{"formula": "CuP2 (copper diphosphide)", "sg": "No. 14", "case": "+1.5% shear deformation between [010] and [001]", "xc": "DFT-LDA", "calculated smallest direct gap [eV]": 0.817}
{"formula": "Si2N2O (disilicon dinitride oxide)", "sg": "No. 36", "case": "(010) in-plane biaxial strain of -3.6%", "xc": "PET-OMAD-S+D3(BJ) (machine-learned potential)", "softest optical mode frequency at q = 0 (negative if unstable) [cm⁻¹]": 97.89}
{"formula": "TiNbCo4", "sg": "F-43m", "case": "+1.5% biaxial strain in the (001) plane", "xc": "DFT (PBE)", "net magnetic moment μ [μB/atom]": 0.26}
{"formula": "SnSSe", "sg": "No. 156", "case": "(0001) in-plane biaxial strain of +2.4%", "xc": "r2SCAN+D3(BJ)", "E_strain [meV atom⁻¹]": 11.92, "mean in-plane stress (negative in compression) [GPa]": 3.152}